Task: estimate the r²SCAN+D4 result for Bi2SbTe2 (C2/m).
Answer: elongation of the equilibrium shape 1.14, flatness of the equilibrium shape 1.59, share of the equilibrium shape on its main form of face 34 %, mean surface energy of the equilibrium shape 0.35 J/m², formation energy of a 5 nm particle -0.044 eV per atom and sphericity of the equilibrium shape 0.88

Q: What does r2SCAN give for Y2Te3 (Fddd)?
A: The elongation of the equilibrium shape is 1.05, the flatness of the equilibrium shape is 1.15, the share of the equilibrium shape on its main form of face is 51 %, the mean surface energy of the equilibrium shape is 0.396 J/m², the formation energy of a 5 nm particle is -1.572 eV per atom and the sphericity of the equilibrium shape is 0.83.

Q: What does r²SCAN+rVV10 give for GaNd (Cmcm)?
A: The elongation of the equilibrium shape is 1.04, the flatness of the equilibrium shape is 1.31, the share of the equilibrium shape on its main form of face is 43 %, the mean surface energy of the equilibrium shape is 1.05 J/m², the formation energy of a 5 nm particle is -0.474 eV per atom and the sphericity of the equilibrium shape is 0.89.

Task: estimate the r2SCAN result for IrTiO4 (Cmmm).
Answer: elongation of the equilibrium shape 1.14, flatness of the equilibrium shape 1.42, share of the equilibrium shape on its main form of face 35 %, mean surface energy of the equilibrium shape 1.39 J/m², formation energy of a 5 nm particle -1.942 eV per atom and sphericity of the equilibrium shape 0.89

Task: estimate the r2SCAN result for Ta3HfC2 (P-3m1).
Answer: elongation of the equilibrium shape 1, flatness of the equilibrium shape 1.03, share of the equilibrium shape on its main form of face 72 %, mean surface energy of the equilibrium shape 2.602 J/m², formation energy of a 5 nm particle -0.374 eV per atom and sphericity of the equilibrium shape 0.88

Q: What does r²SCAN+rVV10 give for HgBi4Se7 (C2/m)?
A: The elongation of the equilibrium shape is 1.004, the flatness of the equilibrium shape is 1.41, the share of the equilibrium shape on its main form of face is 28 %, the mean surface energy of the equilibrium shape is 0.38 J/m², the formation energy of a 5 nm particle is -0.303 eV per atom and the sphericity of the equilibrium shape is 0.90.

Q: What does r2SCAN give for Cu2Hf3Ge3 (Cmcm)?
A: The elongation of the equilibrium shape is 1.01, the flatness of the equilibrium shape is 1.08, the share of the equilibrium shape on its main form of face is 33.1 %, the mean surface energy of the equilibrium shape is 1.61 J/m², the formation energy of a 5 nm particle is -0.347 eV per atom and the sphericity of the equilibrium shape is 0.93.

Task: estimate the r2SCAN result for Hf2Ba3O7 (I4/mmm).
Answer: elongation of the equilibrium shape 1, flatness of the equilibrium shape 1.787, share of the equilibrium shape on its main form of face 47 %, mean surface energy of the equilibrium shape 0.89 J/m², formation energy of a 5 nm particle -3.397 eV per atom and sphericity of the equilibrium shape 0.85

Task: estimate the r2SCAN result for ZnAuPd6 (C2/m).
Answer: elongation of the equilibrium shape 1, flatness of the equilibrium shape 1, mean surface energy of the equilibrium shape 1.46 J/m², formation energy of a 5 nm particle -0.031 eV per atom and sphericity of the equilibrium shape 0.92

Task: estimate the r²SCAN+rVV10 result for Cu3AsS4 (I-42m).
Answer: elongation of the equilibrium shape 1, flatness of the equilibrium shape 1.03, mean surface energy of the equilibrium shape 0.53 J/m², formation energy of a 5 nm particle -0.212 eV per atom, sphericity of the equilibrium shape 0.94 and share of the equilibrium shape on {001} 0.6 %

Q: What does r2SCAN give for AlFe7 (I4/mmm)?
A: The elongation of the equilibrium shape is 1, the flatness of the equilibrium shape is 1.04, the mean surface energy of the equilibrium shape is 2.42 J/m², the formation energy of a 5 nm particle is 0.124 eV per atom and the sphericity of the equilibrium shape is 0.97.

Q: What does r²SCAN+rVV10 give for KBiSe2 (R-3m)?
A: The elongation of the equilibrium shape is 1.08, the flatness of the equilibrium shape is 1, the share of the equilibrium shape on its main form of face is 85 %, the mean surface energy of the equilibrium shape is 0.356 J/m², the formation energy of a 5 nm particle is -0.834 eV per atom and the sphericity of the equilibrium shape is 0.85.

Task: estimate the r²SCAN+rVV10 result for Pt5Pr (P6/mmm).
Answer: elongation of the equilibrium shape 1.1, flatness of the equilibrium shape 1, share of the equilibrium shape on its main form of face 27 %, mean surface energy of the equilibrium shape 2.09 J/m², formation energy of a 5 nm particle -0.461 eV per atom and sphericity of the equilibrium shape 0.98

Task: estimate the r2SCAN result for AuCoTe4 (P2/m).
Answer: elongation of the equilibrium shape 1.08, flatness of the equilibrium shape 1.92, share of the equilibrium shape on its main form of face 25 %, mean surface energy of the equilibrium shape 0.33 J/m², formation energy of a 5 nm particle -0.048 eV per atom and sphericity of the equilibrium shape 0.85

Task: estimate the r²SCAN+rVV10 result for Cu2BaTe2 (Pnma).
Answer: elongation of the equilibrium shape 1.09, flatness of the equilibrium shape 1.01, mean surface energy of the equilibrium shape 0.60 J/m², formation energy of a 5 nm particle -0.750 eV per atom and sphericity of the equilibrium shape 0.96

Task: estimate the r2SCAN result for Al4ZnNi2Zr (I4/mmm).
Answer: elongation of the equilibrium shape 1, flatness of the equilibrium shape 1.002, share of the equilibrium shape on its main form of face 44 %, mean surface energy of the equilibrium shape 1.77 J/m², formation energy of a 5 nm particle -0.368 eV per atom and sphericity of the equilibrium shape 0.94